ScTaO4 in C2/c (at 10 GPa) was studied in RPBE (remark: doubtful: it includes the strain energy of another functional's geometry), where its enthalpy relative to the P-4m2 structure equals -63.79 meV/atom.
SiZrO4 in P2_1/c (at 3 GPa) was studied in rigid-ion Morse (force field), where its enthalpy relative to the P-4m2 structure equals -506.0 meV/atom.